Q: What does vdW-DF-cx give for the (110) face of ScZr4Ru5 [P4/mmm] (4.6 Å thick)?
A: The work function is 3.7 eV.